Simulation summary

At the DFT (r2SCAN) level, MgHf3B8 (space group P6/mmm) shows a shear modulus of 180 GPa and a Young's modulus of 424 GPa.